Within transition-state theory with Eckart tunneling on PBE0-D3(BJ)//ωB97X-D3(BJ), the gas-phase protolysis Co(acac)2 + HCl → Co(acac)Cl + Hacac (Hacac: acetylacetone (enol), acac: acetylacetonate) (remark: the same calculation in ωB97M-V missed its lab check on rates) is found to have a log10 of the high-pressure-limit rate constant (cm³ molecule⁻¹ s⁻¹) at 100 °C of -13.2, a log10 of the high-pressure-limit rate constant (cm³ molecule⁻¹ s⁻¹) at 200 °C of -13.1, a log10 of the high-pressure-limit rate constant (cm³ molecule⁻¹ s⁻¹) at 300 °C of -13.0 and a log10 of the high-pressure-limit rate constant (cm³ molecule⁻¹ s⁻¹) at 400 °C of -12.9.